| formula | case | method | remark | interaction energy (0.4 Å apart) [eV] | interaction energy (0.8 Å apart) [eV] | interaction energy (0.9 Å apart) [eV] |
|---|---|---|---|---|---|---|
| isolated La⁰–Re⁰ atom pair | lowest-lying state found, measured from the free-atom dissociation limit | scalar-relativistic CCSD(T) | not checked against measurements | 8856.1 | 827.7 | 508.8 |